crystal	case	theory	remark	energy relative to the polar phase at that lattice [meV per formula unit]
bulk monoclinic (P21/c) Hf0.5Zr0.5O2	ordered alloy, clamped to the polar phase's lattice in its (001) plane, twofold axis a along the polar phase's long axis	r²SCAN+rVV10	not checked against measurements	-34
bulk monoclinic (P21/c) HfO2	clamped to the polar phase's lattice in its (001) plane, twofold axis a along the polar phase's long axis	r²SCAN+rVV10	not checked against measurements	-40